Pd at the coincidence-site interface joining Mo(110) to TiN(001), one solute atom per 0.84 nm², matched at 12:10 surface cells, rotated by 26.2°, TiN strained by -1.9% and -4.1% by RPBE (remark: the same calculation in r2SCAN missed its lab check; an idealized interface, with no sites tried inside the TiN; the fracture surfaces are metastable) => Rice-Wang change in the work of separation per solute atom (negative if embrittling) (solute on the TiN fracture surface) 1.73 eV
monoclinic Ga2O3, complex formed by hafnium replacing gallium and interstitial oxygen (Hf(Ga)–O(i)), in its lowest form at each charge by DD-r2SCAN (remark: not checked against measurements) => transition level above valence band (+1/-1) 3.12 eV, pressure coefficient of the transition level's height above the valence band (+1/-1) 10 meV/GPa, pressure coefficient of the transition level's depth below the conduction band (+1/-1) 34 meV/GPa
F/H-terminated AlN(10-10) (one F per surface Al, one H per surface N), etch step *NH + HCl(g) → Cl (on 1 Al) + *NH-H (HCl splitting its H-Cl bond), 0.93 nm² cell by r2SCAN+rVV10 (remark: the product has a lower form) => change in the cell's outward dipole (with the products adsorbed, from the surface before the step) -0.10 e Å
amorphous In-Ga-Zn oxide (In:Ga:Zn = 2:1:2), 91 O atoms, defect-free, quenched sample 7 by r2SCAN with semicore states (remark: such values missed their lab check; a learned potential made the glass) => mean size of the quadrupole coupling C_Q of ¹⁷O (over all) 3.23 MHz, mean size of the quadrupole coupling C_Q of ¹⁷O (over the 31 bonded to 3 metals) 4.49 MHz, mean size of the quadrupole coupling C_Q of ¹⁷O (over the 60 bonded to 4 metals) 2.58 MHz
monoclinic HfO2, complex formed by nitrogen replacing oxygen and nitrogen replacing oxygen (NO–NO), in its lowest form at each charge by DD-r2SCAN (remark: not checked against measurements) => relaxation volume (charge +3, Fermi level at the valence band top) 3.1 Å³, relaxation volume (charge +3, Fermi level at the conduction band bottom) 6.8 Å³
short-circuited asymmetric capacitor of tetragonal PbTiO3 (001) (P4mm) on SrRuO3(001) with SrO termination, topped by Al(001), 17 cation planes thick, ending in TiO2, cubic perovskite SrRuO3 and fcc Al strained to fit the film, abrupt single-domain model, polarized away from the top interface by PBEsol on r2SCAN+rVV10 geometries (remark: not checked against measurements; an electrode reconstructed; carriers spilled into the film in r2SCAN+rVV10, so barriers and fields reflect a pinned band edge, not the interface) => out-of-plane electric field in the film (negative if it opposes the polarization) -0.2 MV/cm
V_O–2H complex near the o-Hf0.5Zr0.5O2(100)/a-SiO2 interface, 1.9 Å into the amorphous SiO2 from interface 1 by HSE06 (remark: one site in one model; the passivant doesn't stay bonded at the defect) => net spin moment (charge state -1) 1 μB, largest Hirshfeld spin of one atom, on Zr (charge state -1) 0.59 μB
β-phase Si3N4(0001) at coverages of 6.0 OH nm⁻² and 6.0 NH nm⁻², reaction O-H* + InMe3 → O-InMe2* + CH4 (first ligand exchange), 1.50 nm² cell by HSE06-D3(BJ)//r2SCAN+rVV10 with a ωB97M-V cluster correction (remark: not checked against measurements) => adsorption energy before reaction (negative if bound) -0.88 eV, reaction energy (from the separated reactants to the separated products) -1.54 eV, reaction energy (from the separated reactants to the adsorbed products, before desorption) -1.77 eV, desorption energy of the gaseous product 0.22 eV
chlorinated rutile TiO2(110), with 2.6 terminal Cl and 2.6 bridging Cl per nm², O atom (bonded to H and C, and to Ti of the surface; donating an H bond to Cl) of intact adsorbed EtOH, coverage 0.87 per nm² by HSE06 ΔSCF on r2SCAN+rVV10 geometries (remark: its lab check passed, but had no case like this) => core-level O 1s binding energy (from the vacuum level of the adsorbate-free surface, calibrated to one measured line) 539.22 eV, core-level O 1s binding-energy shift (relative to the substrate's own line) 2.54 eV
α-cristobalite SiO2(101) with 4.9 single silanols per nm², band of the O-H stretch of OH bonded to Hf (one mode per cell) at the reacting site after the step Hf-O-H* + GaMe3 → Hf-O-GaMe2* + CH4 (earlier: HfCl4 binds at O-H and loses Cl as HCl, then H2O replaces the grafted group's Cl with OH, releasing HCl (three times)), 1.6 nm² cell by rev-vdW-DF2 (remark: the product may have lower forms) => mean length of the stretching bonds 0.969 Å
reaction Ni(NO)* → Ni* + NO* on Ni/Si-terminated NiSi(010) (axes b < a < c) by optB88-vdW//rev-vdW-DF2 (remark: this method puts whole depositions too far uphill) => reaction energy (each species adsorbed separately) -0.53 eV
Al(CH3)2Cl* dissociation to Al(CH3)2* + Cl* on the (110) face of Al-terminated Al3Ti carrying 3.6 N(CH3)2 per nm², 1.4 nm² cell by harmonic transition-state theory on r2SCAN+rVV10//rev-vdW-DF2 (remark: the same calculation in rev-vdW-DF2 missed its lab check on clean surfaces' barriers; the layer rearranges into a higher form than its reference, and a lower one may exist; any barrier to entering the layer is left out; may be too fast, as any rise to the separated fragments isn't counted) => log10 of the reaction probability per collision from the gas (300 °C, if the layer doesn't block it) -5.2
amorphous oxide of In and Zn in the atomic ratio 2:1, In atom (neighbours O at 2.12, 2.12, 2.16, 2.17, 2.18 and 2.26 Å; nearest metal In at 3.10 Å), defect-free, quenched sample 4 by r²SCAN (remark: not checked against measurements; a learned potential made the glass) => initial-state In 1s binding-energy shift (relative to its element's mean in the defect-free film) -0.36 eV
CaF2 (Fm-3m), O on F's site next to O on F's site, charge 0, D2h symmetry, local vibrational mode: the 2nd highest of 3 by r²SCAN => harmonic wavenumber 509 cm-1, harmonic wavenumber (¹⁸O in place of ¹⁶O at both of the defect's O) 490 cm-1
Ag on the Al sublattice at the Σ5 (310)[001] symmetric tilt GB of θ-phase CuAl2, one solute atom per 0.91 nm² by RPBE (remark: not checked against measurements) => segregation energy from a substitutional site in bulk CuAl2 (negative if bound) (most stable site) -0.46 eV
Al2O3-covered Al0.25Ga0.75N(0001), Al atom (bonded to 1 H at 1.60 Å and 3 O at 1.72 to 1.80 Å; bonded to the added H; 4.3 Å into the amorphous Al2O3 from the interface at the Ga face (0001) of Al0.25Ga0.75N) at interstitial H (charge -1; 3.4 Å into the amorphous Al2O3 from the interface at the Ga face (0001) of Al0.25Ga0.75N) in a stack by r2SCAN ΔSCF on HSE06 geometries (remark: atoms' shifts narrowly missed their lab check; one small model of the interface; the glass has partly ordered; the frozen core made Al's shifts 12% off in test molecules) => core-level Al 2p binding-energy shift (relative to the same atom without the defect) -0.60 eV
reaction of Si(NHSiH3)F2-NHSiH3 (Si3N4 cluster model) with two HF in water to break the Si–N bond, 3 further explicit waters, etchant at 1 mol/L, its parts already together, associative path by B3LYP-D4/C-PCM (remark: this method missed its lab check; ωB97M-V's Si-N barriers are far below those from measured etch rates) => Gibbs energy rise at 25 °C (between the two points that set ωB97M-V's barrier) 47.8 kJ/mol
Si dangling bond back-bonded to two Si and one O near the SiO2/Si(001) interface, 1.2 Å into the Si from interface 1, total charge +1, reaction: Si-H + H on an anion → bare Si + H2 by HSE06 + transition-state theory with a kT/h prefactor (remark: one path at one site in one model; the reactants have a lower arrangement; this method missed its lab check) => log10 of the zero-point-corrected forward rate per second (at 125 °C) 3.6, log10 of the zero-point-corrected forward rate per second (at 400 °C) 7.7
diffusion of the pair of substitutional Cu and a vacancy on Al sites along the Σ5 (310)[001] symmetric tilt grain boundary in CsCl-type IrAl by r²SCAN (remark: not checked against measurements) => migration barrier (along [001]) 1.39 eV, migration barrier (along [1-30]) 4.49 eV, migration barrier in the easiest direction minus the bulk's -1.23 eV, migration barrier in the easiest direction minus the bulk's, plus the segregation energy -0.59 eV
Zn4SeS3 (P-43m), cerium replacing zinc (CeZn), an ordered alloy by DD-RSH-CAM (remark: not checked against measurements) => highest stable charge 1 e, lowest stable charge -1 e
m-ZrO2, complex formed by chlorine replacing oxygen and tantalum replacing zirconium (ClO–TaZr), charge 0, spin 1, on the O site with 3 Zr at a mean 2.09 Å, about C1 symmetry, nucleus: Ta with 6 O at 2.10 to 2.22 Å and 1 Cl at 2.36 Å, part of the defect and with the most spin by HSE06 (remark: transition-metal guests' couplings missed their lab check; the orbital term is left out, and may be large; the isotropic part lacks core polarization; in a test radical the isotropic part was over 25% off the all-electron value) => axial ¹⁸¹Ta hyperfine coupling b (A∥ = a + 2b) 19.4 MHz
solid Mg(C2H12B2N)2(dme) (C2H12B2N has SMILES [BH3-][N+]([BH3-])(C)C), molecular crystal, space group C2/c, 4 formula units per primitive cell by PBE0-D4//rev-vdW-DF2 (remark: the same calculation in rev-vdW-DF2 missed its lab check on differences between like compounds) => static sublimation energy (no vibrations) 108.9 kJ/mol, sublimation enthalpy at 298 K 105.6 kJ/mol, D4 dispersion part of the static sublimation energy 93.7 kJ/mol
adsorbed Cu monomer on ML 1T-PtS2 by transition-state theory on HSE06//r2SCAN+rVV10 with r2SCAN+rVV10's prefactor (remark: the same calculation in r2SCAN+rVV10 missed its lab check on barriers; the program warned about an electronic state; may depend on the cell and k-mesh) => rate per path of hopping in the easiest direction (25 °C) 5.2e+08 s⁻¹, rate per path of hopping in the easiest direction (100 °C) 2.8e+09 s⁻¹, rate per path of hopping in the easiest direction (250 °C) 1.8e+10 s⁻¹, rate per path of hopping in the easiest direction (400 °C) 5.3e+10 s⁻¹
amorphous oxide of In and Ga in the atomic ratio 1:1, O atom (bonded to 2 In and 1 Ga; 2.97 Å from the defect) (the higher in coupling of 2 such) at an O vacancy (charge +2; the missing O was bonded to 1 In and 2 Ga; nearest metals Ga at 1.7 Å, Ga at 1.8 Å, In at 2.1 Å, Ga at 2.9 Å and Ga at 3.2 Å) by LAK on r2SCAN geometries (remark: such values missed their lab check; a learned potential made the glass; includes a lasting rearrangement of the glass) => quadrupole coupling C_Q of ¹⁷O 5.60 MHz